Computed values

Within r2SCAN+rVV10 shifted to the HSE06 gap, monoclinic C₂H₇NO₃S in P2₁/c is found to have an E_onset (direct absorption, α = 1/μm) of 8.32 eV, a calculated offset of the absorption onset above the band gap of 0.49 eV, an E_onset (direct absorption, α = 10/μm) of 8.69 eV, a direct absorption coefficient at 589 nm of 0.00 per μm and a maximum theoretical PV efficiency for a 0.5-micrometer-thick absorber (direct absorption only) of 0.0 %.
Within r2SCAN shifted to the HSE06 gap with spin–orbit coupling, trigonal Rb₂KBi₂Cl₉ in P321 is found to have an E_onset (direct absorption, α = 1/μm) of 3.10 eV, a calculated offset of the absorption onset above the band gap of 0.18 eV, an E_onset (direct absorption, α = 10/μm) of 3.27 eV, a direct absorption coefficient at 589 nm of 0.00 per μm and a maximum theoretical PV efficiency for a 0.5-micrometer-thick absorber (direct absorption only) of 3.2 %.
Within r2SCAN+rVV10 shifted to the HSE06 gap, triclinic C₂₀H₃₆N₆NiS₂ in P-1 is found to have an E_onset (direct absorption, α = 1/μm) of 3.73 eV, a calculated offset of the absorption onset above the band gap of 0.00 eV, an E_onset (direct absorption, α = 10/μm) of 4.53 eV, a direct absorption coefficient at 589 nm of 0.00 per μm and a maximum theoretical PV efficiency for a 0.5-micrometer-thick absorber (direct absorption only) of 0.4 %.
triclinic C₁₅H₂₀ClNO₃ in P-1 was studied in r2SCAN+rVV10 shifted to the HSE06 gap, where its E_onset (direct absorption, α = 1/μm) equals 4.70 eV, its calculated offset of the absorption onset above the band gap equals 0.02 eV, its E_onset (direct absorption, α = 10/μm) equals 4.70 eV, its direct absorption coefficient at 589 nm equals 0.00 per μm and its maximum theoretical PV efficiency for a 0.5-micrometer-thick absorber (direct absorption only) equals 0.0 %.